DFT results

Compound  Case  Method  Remark  Result
HCl-mediated Al–P bond scission in the AlP model cluster Al(OH)2(H2O)-PH2 in water  3 additional explicit water molecules, 1 M preassociated etchant, incoming ligand binds to the metal first  r²SCAN-D4/SMD//B3LYP-D4  this method missed its lab check; the metal has fewer neighbors than in many solids, so may react far more easily than its film; the metal may hold too few waters; ωB97M-V's barriers on metals are below measured ones  maximum Gibbs energy rise from the reactants or any minimum to a later transition state at 25 °C 28.6 kJ/mol; log10 of the pseudo-first-order Eyring rate constant per bond in s⁻¹ at 25 °C and 1 mol/L preassociated etchant 7.8
scission by aqueous HF2⁻ of the Ti–N bond in a Ti(OH)3-NHTi(OH)3 cluster modeling the oxidized surface of titanium nitride  extra explicit waters: 3, etchant: 1 M, path: new group binds to the metal first  r²SCAN-D4/SMD//B3LYP-D4  this method missed its lab check; the metal has fewer neighbors than in many solids, so may react far more easily than its film; the metal may hold too few waters; ωB97M-V's barriers on metals are below measured ones; forms with a further bridge, which can be much lower, were left out  maximum Gibbs energy rise from the reactants or any minimum to a later transition state at 25 °C 9.4 kJ/mol; log10(k_Eyring/s⁻¹) per bond at 25 °C with 1 mol/L etchant 11.1
Si–H bond oxidation in Si(OH)3-H by aqueous H2SO5  3 extra explicit H2O, preassociated etchant at 1 mol/L, multistep oxidation  r²SCAN-D4/SMD//B3LYP-D4  this method missed its lab check  maximum Gibbs energy rise from the reactants or any minimum to a later transition state at 25 °C 47.7 kJ/mol; log10 of the pseudo-first-order Eyring rate constant per bond in s⁻¹ at 25 °C and 1 mol/L preassociated etchant 4.4
aqueous cleavage of the Sn-O bond of Sn(OH)3-OIn(OH)2(H2O) (a cluster model of an oxide of In, Ga, Zn or Sn, such as IGZO or ITO) by oxalic acid  extra explicit waters: 3, etchant: 1 M, path: new group binds to the metal first  PBE0-D3(BJ)/SMD//B3LYP-D4  this method missed its lab check; the metal has fewer neighbors than in many solids, so may react far more easily than its film; the metal may hold too few waters; ωB97M-V's barriers on metals are below measured ones; forms with a further bridge, which can be much lower, were left out  maximum Gibbs energy rise from the reactants or any minimum to a later transition state at 25 °C 71.0 kJ/mol; log10(k_Eyring/s⁻¹) per bond at 25 °C with 1 mol/L etchant 0.4